Simulation summary

With r2SCAN+rVV10, we obtain for CsTa(PO₄)₂ [P-3, no. 147] a formation energy of -2.72 eV atom⁻¹.